{"formula": "H4 Na2 Pt1", "sg": "I4/mmm, #139", "case": "holes in the valence band", "xc": "HSE06 + spin-orbit coupling", "thermopower at room temperature for a doping level of 1e+18 cm⁻³ [μV K⁻¹]": 713, "thermopower at room temperature for a doping level of 1e+19 cm⁻³ [μV K⁻¹]": 515, "thermopower at room temperature for a doping level of 1e+20 cm⁻³ [μV K⁻¹]": 317, "thermopower at room temperature for a doping level of 1e+21 cm⁻³ [μV K⁻¹]": 125}
{"formula": "F1 La1 Te1", "sg": "P6_3/mmc, #194", "case": "holes in the valence band", "xc": "HSE06 + spin-orbit coupling", "thermopower at room temperature for a doping level of 1e+18 cm⁻³ [μV K⁻¹]": 394, "thermopower at room temperature for a doping level of 1e+19 cm⁻³ [μV K⁻¹]": 206, "thermopower at room temperature for a doping level of 1e+20 cm⁻³ [μV K⁻¹]": 74, "thermopower at room temperature for a doping level of 1e+21 cm⁻³ [μV K⁻¹]": 38}